DFT results

| compound | symmetry | case | functional | result | measured |
|---|---|---|---|---|---|
| alpha-quartz GeO2 | P3221 | neutral O-site vacancy (VO), oxygen chemical potential at its upper limit | r2SCAN | E_form 3.35 eV | - |
| HfCuGe(1 0 1) surface | Pnma | - | r2SCAN | work function Φ 4.60 eV | - |
| pyrochlore La2Hf2O7 | Fd-3m | - | r2SCAN | theoretical band gap E_g 4.76 eV | La2Hf2O7 (Fd-3m): band gap = 5.6 eV (film, photoconductivity) |
| Ag2AlBS4 | I-4 | - | an optimally tuned hybrid with spin-orbit coupling | theoretical band gap E_g 3.52 eV | - |